Computed values

We ran hybrid DFT (HSE06) on BiInS₂ [#129] and found that its theoretical E_gap is 0.72 eV.
We ran PBE0 on Ba7YbO2(O2)7 [Cm] (remark: the magnetic order is undecided) and found that its largest atomic magnetic moment is 0.98 μ_B, its μ0M is 0.06 T and its energy by which FM order is favored over the best competing order is 0.0 meV per magnetic atom.
When Gd₇TmGa₈O₂₄ [#8] is calculated with DFT (r2SCAN), the ρ_calc is 8.23 g/cm³ and the E_compound − E_competing phases is 29 meV atom⁻¹.
We ran DFT (r2SCAN) on interstitial Be in Ta2V2C3 [C2/m] and found that its binding energy Eb of one inserted Be atom is -1.87 eV, its volume occupied by a single inserted Be atom is 6.9 Å^3 and its net cell magnetic moment change ΔM for one added Be atom is 0.00 μ_B.